First-principles data

When Na2Cr2TiS6 [C2/m] is calculated with r2SCAN meta-GGA, the rms displacement u_rms of Ti along [100] at T = 298 K is 0.111 Å, the square root of the b-axis mean-square displacement of Ti at 298 K is 0.110 Å, the root-mean-square displacement of titanium along the c axis at 298 K is 0.108 Å, the rms displacement u_rms of S along [100] at T = 298 K is 0.087 Å, the square root of the b-axis mean-square displacement of S at 298 K is 0.088 Å and the root-mean-square displacement of sulfur along the c axis at 298 K is 0.097 Å.